First-principles data

hexagonal Cu2ZrSn in P63/mmc / LDA / magnetization M: 0.00 μB per atom
Ba2PbO3 in Cm / r2SCAN+rVV10 / magnetization M: 0.00 μB per atom
trigonal La2GeI2 in P-3m1 / r2SCAN+rVV10 / magnetization M: 0.00 μB per atom
orthorhombic LiMg2Ga3 in Cmmm / r2SCAN / magnetization M: 0.00 μB per atom
Na2S4O6·2H2O in C2 / r2SCAN / magnetization M: 0.00 μB per atom
rhombohedral Sr7Ag2Al12O24 in R3m / r2SCAN / magnetization M: 0.00 μB per atom
trigonal K2PtC6Sb2 in P-3m1 / r2SCAN / magnetization M: 0.00 μB per atom
orthorhombic inverse perovskite Sr3SiO / r2SCAN+rVV10 / magnetization M: 0.00 μB per atom
monoclinic Na2(N3)Cl in C2/m / r2SCAN / magnetization M: 0.00 μB per atom
monoclinic ScSbO4 in P2/c / r2SCAN / magnetization M: 0.00 μB per atom
CsSbO2 in C2/c / HSE06+D3 / magnetization M: 0.00 μB per atom
trigonal CsMg2SbH2 in P-3m1 / r2SCAN+rVV10 / magnetization M: 0.00 μB per atom